Computed values

[RPBE//r2SCAN+rVV10] native-oxide model for ruthenium consisting of a disordered RuO2 layer on Ru(0001) with 3.8 OH per square nanometre, reaction OH* + BuPO3H2 → O2P(OH)Bu* + H2O (BuPO3H2 = butylphosphonic acid), 1.57 nm² periodic slab model (remark: not checked against measurements; its electronic state is in doubt; one patch of a glass that a learned potential made; the path is probably at a poor site): reaction energy from the separated reactants to the adsorbed products = 0.22 eV, reaction energy from the separated reactants to the separated products = 0.65 eV, energy required to desorb the gaseous product = 0.43 eV
[rev-vdW-DF2] dissociation of adsorbed TaH into adsorbed Ta and H on Si-terminated TaSi2(10-12) (remark: this method puts whole depositions too far uphill; the surface itself rearranges): ΔE_r (each adsorbed species calculated separately) = 0.24 eV